According to SOGGA, Zr2CrMn2Fe (space group C2/m) (remark: doubtful) has a theoretical electronic band gap of 0.00 eV.
At the HSE06 hybrid DFT level, cubic TiAuZnAl (space group No. 216) shows a theoretical electronic band gap of 0.00 eV.